Within diffusion Monte Carlo on cohesion (with LDA's fixed nodes), trigonal Mg₂BaP₂ (P3̄m1, trigonal) is found to have an atomisation energy per atom calculated with diffusion QMC of 3.46 eV/atom.

Within diffusion Monte Carlo on cohesion (with LDA's fixed nodes), orthorhombic scandium sesquiselenide (Fddd, orthorhombic) is found to have an atomisation energy per atom calculated with diffusion QMC of 5.03 eV/atom. Measurements on it find a cohesive energy of 4.91 eV per atom (heats of formation).

Within diffusion Monte Carlo on cohesion (with LDA's fixed nodes), orthorhombic CsAsCl₄ (Pbcm, orthorhombic) is found to have an atomisation energy per atom calculated with diffusion QMC of 2.83 eV/atom.

tetragonal lithium scandium oxide (I4₁/amd, tetragonal) was studied in diffusion Monte Carlo on cohesion (with LDA's fixed nodes), where its atomisation energy per atom calculated with diffusion QMC equals 6.02 eV/atom.

Within diffusion Monte Carlo on cohesion (with LDA's fixed nodes), hexagonal lithium chloride (P6₃mc, hexagonal) is found to have an atomisation energy per atom calculated with diffusion QMC of 3.60 eV/atom. In experiments on LiCl (NaCl structure, Fm-3m), the cohesive energy is 3.42 eV per atom.

orthorhombic MgSiAsP (I2₁2₁2₁, orthorhombic) was studied in diffusion Monte Carlo on cohesion (with LDA's fixed nodes), where its atomisation energy per atom calculated with diffusion QMC equals 3.60 eV/atom.

tetragonal MgLiSbO₄ (P4₁22, tetragonal) was studied in diffusion Monte Carlo on cohesion (with LDA's fixed nodes), where its atomisation energy per atom calculated with diffusion QMC equals 4.61 eV/atom.

cubic KCs₂SbBr₆ (Fm3̄m, cubic) was studied in diffusion Monte Carlo on cohesion (with LDA's fixed nodes), where its atomisation energy per atom calculated with diffusion QMC equals 2.83 eV/atom.

Na2Mg(CO3)2 (R-3) was studied in diffusion Monte Carlo on cohesion (with LDA's fixed nodes), where its atomisation energy per atom calculated with diffusion QMC equals 5.28 eV/atom.

Within diffusion Monte Carlo on cohesion (with LDA's fixed nodes), beta-trisilicon tetranitride is found to have an atomisation energy per atom calculated with diffusion QMC of 6.12 eV/atom. When Si3N4 (hexagonal) is measured, the cohesive energy is 5.93 eV per atom (atomization energy from thermochemical data at 298 K).

KC3O5N4H (P21/c) was studied in diffusion Monte Carlo on cohesion (with LDA's fixed nodes), where its atomisation energy per atom calculated with diffusion QMC equals 4.44 eV/atom.

parawollastonite (monocalcium silicate) was studied in diffusion Monte Carlo on cohesion (with LDA's fixed nodes), where its atomisation energy per atom calculated with diffusion QMC equals 6.27 eV/atom.

Within diffusion Monte Carlo on cohesion (with LDA's fixed nodes), tetragonal Ba₈Sb₄H₂O (I4/mmm, tetragonal) is found to have an atomisation energy per atom calculated with diffusion QMC of 3.56 eV/atom.

monoclinic Ca₄PI₅ (C2/m, monoclinic) was studied in diffusion Monte Carlo on cohesion (with LDA's fixed nodes), where its atomisation energy per atom calculated with diffusion QMC equals 3.53 eV/atom.

K2NaCl3 (P-3m1) was studied in diffusion Monte Carlo on cohesion (with LDA's fixed nodes), where its atomisation energy per atom calculated with diffusion QMC equals 3.36 eV/atom.

monoclinic ZrYF₇ (P2₁, monoclinic) was studied in diffusion Monte Carlo on cohesion (with LDA's fixed nodes), where its atomisation energy per atom calculated with diffusion QMC equals 6.119 eV/atom.

theta-aluminium oxide was studied in diffusion Monte Carlo on cohesion (with LDA's fixed nodes), where its atomisation energy per atom calculated with diffusion QMC equals 6.40 eV/atom. Experimentally, Al2O3 (phase not stated) has a cohesive energy of 3076 kJ/mol (298 K, enthalpy of atomisation at 298.15 K).

monoclinic As₂TeSe₂ (P2₁/c, monoclinic) was studied in diffusion Monte Carlo on cohesion (with LDA's fixed nodes), where its atomisation energy per atom calculated with diffusion QMC equals 2.76 eV/atom.

Within diffusion Monte Carlo on cohesion (with LDA's fixed nodes), SrAl2As2O7 (R-3) is found to have an atomisation energy per atom calculated with diffusion QMC of 5.41 eV/atom.

Within diffusion Monte Carlo on cohesion (with LDA's fixed nodes), cubic Li₆O₅PBr (F4̄3m, cubic) is found to have an atomisation energy per atom calculated with diffusion QMC of 4.54 eV/atom.

tetragonal magnesium germanium nitride (I4̄2d, tetragonal) was studied in diffusion Monte Carlo on cohesion (with LDA's fixed nodes), where its atomisation energy per atom calculated with diffusion QMC equals 4.49 eV/atom.

β-tricarbon tetranitride was studied in diffusion Monte Carlo on cohesion (with LDA's fixed nodes), where its atomisation energy per atom calculated with diffusion QMC equals 5.49 eV/atom.

Within diffusion Monte Carlo on cohesion (with LDA's fixed nodes), Y2OS2 (C2/m) is found to have an atomisation energy per atom calculated with diffusion QMC of 6.37 eV/atom.

high-temperature clinoenstatite (magnesium metasilicate) (C2/c, monoclinic) was studied in diffusion Monte Carlo on cohesion (with LDA's fixed nodes), where its atomisation energy per atom calculated with diffusion QMC equals 6.03 eV/atom.